Formula; Symmetry; Functional; Remark; top zone-centre optical mode [cm^-1]
Ti4Pd; I4/mmm, No. 139; r2SCAN; without LO-TO splitting; 293
Fe3Si; Fm-3m, No. 225; PET-OMat-S (machine-learned potential); without LO-TO splitting; 337